r2SCAN+rVV10 predicts that indium monobismuthide (InBi) (space group P4/nmm, No. 129) has a lowest E_f (antisite pair) of 0.76 eV.